DFT results

According to HSE12s, BeCdSe2 (010) (space group Pmc21) (13.9 Å film) has an ionisation energy of 5.99 eV.
According to DFT (PBEsol), BeZnGe2As4 (space group I-4) has an elastic modulus C33 of 117.0 GPa, an elastic modulus C44 of 58.07 GPa, a Poisson's ratio (Hill) of 0.236, a polycrystalline longitudinal sound velocity of 5.094 km s⁻¹, a transverse wave speed cT in a polycrystalline solid of 2.993 km s⁻¹ and a θD from elastic constants of 358.0 K.
At the r2SCAN+rVV10 level, Hf3Cu (space group P4/mmm) shows a DOS within ~0.2 eV of EF of 0.762 states/eV per atom and an avg. Fermi velocity vF of 2.749 10⁵ m/s.
According to DFT (LDA), Y2Pd6B (space group R-3m) has a ΔHf of -0.87 eV/atom.
At the vdW-DF-cx level, the (100) surface of SrMgAg (space group Pnma) (7.7 Å film) shows a work function of 2.74 eV.
According to PBEsol+D3(BJ), a sheet of InGa3Se4 (space group P2/m) (1 layer) has an electron band mass of 0.15 m0.
At the DFT (r2SCAN) level, Al8P5Bi2As (space group Pm) shows an electron band mass of 0.25 m0.
At the hybrid DFT (HSE06) level, Cd_Mg in orthorhombic magnesium germanium nitride (25% Cd) shows a lattice parameter a of 5.524 Å, a lattice constant b of 6.666 Å, a c-axis lattice parameter of 5.235 Å, an average nearest-neighbor distance at the 4-coordinate dopant site of 2.225 Å and a relative change in volume per atom of 2.994 %.
According to vdW-DF3-opt1, a neutral Tl vacancy in TlCuSe (space group P4/nmm) (24-atom cell, from the pure elements) (remark: doubtful: it includes the strain energy of another functional's geometry) has a formation energy of 0.43 eV.
At the mBEEF level, LaCoBN (space group P4/nmm) shows a DOS within ~0.4 eV of EF of 0.258 states/eV per atom.
According to DFT (PBEsol), Rh_Fe in iron monoboride (space group Cmcm) (1 in 12) has a DOS within ~0.4 eV of EF of 0.776 states/eV per atom, a spin polarization around the Fermi energy of -51.89 %, a net spin magnetic moment per cell of 12.16 μB and a maximum atom-resolved spin moment of 1.355 μB.
At the rVV10 level, a freestanding sheet of HfSn3S4Se4 (space group Cm) (2 layers) (remark: doubtful) shows an ionisation energy of 6.38 eV.